barium ruthenium oxide (BaRu₃O₁₂) in R3c, #161 by r2SCAN => ρ_calc 2.96 g/cm3, energy above the lowest-energy combination of other phases 123 meV/atom, cohesive energy per atom 4.49 eV per atom, electronic density of states at the Fermi level N(EF) 0.75 per eV per atom
weberite O₇Sb₂Sr₂ by r2SCAN => ρ_calc 5.87 g/cm3, energy above the lowest-energy combination of other phases -52 meV/atom, cohesive energy per atom 4.93 eV per atom
strontium iridium germanide (SrIr₂Ge₂) in I4/mmm, #139 by r²SCAN+rVV10 => ρ_calc 10.93 g/cm3, energy above the lowest-energy combination of other phases -101 meV/atom, cohesive energy per atom 5.77 eV per atom, electronic density of states at the Fermi level N(EF) 0.24 per eV per atom
CuMg₇O₁₆ in P1̄, #2 by r2SCAN => ρ_calc 3.60 g/cm3, energy above the lowest-energy combination of other phases 144 meV/atom, cohesive energy per atom 4.22 eV per atom
hafnium tin niobium fluoride (Hf₇Sn₈NbF₄₈) in I4/mmm, #139 by r²SCAN0 => ρ_calc 3.97 g/cm3, energy above the lowest-energy combination of other phases 79 meV/atom
delafossite CuFeO2 in R-3m by r2SCAN => ρ_calc 5.55 g/cm3, energy above the lowest-energy combination of other phases 32 meV/atom, cohesive energy per atom 4.78 eV per atom; vs lab value: density = 5.41 g/cm³ (delafossite, natural mineral)
CaSc7Hf16N16 in Fmmm by r2SCAN => ρ_calc 10.04 g/cm3, energy above the lowest-energy combination of other phases 152 meV/atom, cohesive energy per atom 6.77 eV per atom, electronic density of states at the Fermi level N(EF) 0.49 per eV per atom
manganese titanium sulfide (MnTi₃S₈) in R3̄m, #166 by r²SCAN+rVV10 => ρ_calc 3.22 g/cm3, energy above the lowest-energy combination of other phases 29 meV/atom, cohesive energy per atom 4.88 eV per atom, electronic density of states at the Fermi level N(EF) 0.02 per eV per atom
ZnSiAsP in Cc by r2SCAN => ρ_calc 4.11 g/cm3, energy above the lowest-energy combination of other phases 4 meV/atom, cohesive energy per atom 3.44 eV per atom
yttrium copper telluride (Y₄CuTe₃) in Cmmm, #65 by r²SCAN+rVV10 => ρ_calc 5.97 g/cm3, energy above the lowest-energy combination of other phases 49 meV/atom, cohesive energy per atom 4.83 eV per atom, electronic density of states at the Fermi level N(EF) 0.66 per eV per atom
BaCa(CO3)2 in P21/m by r²SCAN+rVV10 => ρ_calc 3.78 g/cm3, energy above the lowest-energy combination of other phases -2 meV/atom, cohesive energy per atom 6.19 eV per atom; vs lab value: density = 3.7 g/cm³ (barytocalcite)
hafnium titanium nitride (Hf₅TiN₆) in C2/m, #12 by r2SCAN => ρ_calc 12.56 g/cm3, energy above the lowest-energy combination of other phases 39 meV/atom, cohesive energy per atom 7.37 eV per atom, electronic density of states at the Fermi level N(EF) 0.32 per eV per atom